crystal & space group & case & functional & remark & result \\
\hline
rosiaite-type PbSb₂O₆ & - & (0001) in-plane biaxial strain of -1.5% & LDA & - & hole effective mass (harmonic mean over directions) 0.626 m_e; strain energy per atom 5.559 meV per atom; ⟨σ∥⟩ (tension positive) -4.184 GPa \\
Kr & P6₃/mmc & at 4 GPa & rev-vdW-DF2 & - & hole effective mass (harmonic mean over directions) 1.218 m_e \\
MgGaBSe₂STe & P1 & - & HSE06 & doubtful & hole effective mass (harmonic mean over directions) 1.076 m_e \\
zinc-blende Si₀.₅Ge₀.₅ & F4̄3m & +1% uniaxial strain parallel to [001] & r²SCAN & - & hole effective mass (harmonic mean over directions) 0.162 m_e; strain energy per atom 0.759 meV per atom; uniaxial stress σ (positive in tension) 1.222 GPa \\